r²SCAN+U run on Zn₃Cr₄PaO₁₂ (space group Im3̄) finished: bare plasma frequency ωpl = 1.19 eV, root-mean-square Fermi velocity = 1.25 ×10⁵ m/s, ρ·λ = 46.8 ×10⁻¹⁶ Ω m²
DFT (r2SCAN) run on Zr₃RhPd₂ (space group Cmmm) finished: real part of the dielectric function at 633 nm = -7.1, absorptive part ε2 of the complex permittivity for 633 nm light = 11
DFT (r2SCAN) run on LaIrIn (space group P6̄2m) finished: 5d-projected local density of states at the Fermi level per eV per lanthanum atom = 0.79, 4f-projected local density of states at the Fermi level per eV per lanthanum atom = 0.12, 5d-projected local density of states at the Fermi level per eV per iridium atom = 0.58, 5s-projected local density of states at the Fermi level per eV per indium atom = 0.058, 5p-projected local density of states at the Fermi level per eV per indium atom = 0.76
r²SCAN+rVV10 run on Gd₆FeCl₁₀ (space group P1̄) finished: largest sphere-integrated spin magnetisation = 7.09 μ_B